Calculated properties

reaction 23 Mo(s) + Mo(C6H6)2(g) → 12 Mo2C(s) + 6 H2(g) | RPBE//rev-vdW-DF2 (remark: this method missed its lab check, putting depositions too far uphill) | E_elec(products) − E_elec(reactants): -5.21 eV | Gibbs reaction energy at 200 °C, all gases at 1 bar each: -9.57 eV | Gibbs reaction energy at 300 °C, all gases at 1 bar each: -10.14 eV | Gibbs reaction energy at 400 °C, all gases at 1 bar each: -10.76 eV
hexagonal GaN, H_i–Fe_Ga, charge 0, spin 2, about Cs symmetry, nucleus: Ga with 4 N at 1.94 to 1.96 Å, 2.93 Å from the atom with the most spin, mean of 2 alike | r2SCAN on HSE06 geometries | ⁶⁹Ga quadrupole coupling constant: -3.30 MHz | net spin within the atom's Voronoi cell: 0.010 electrons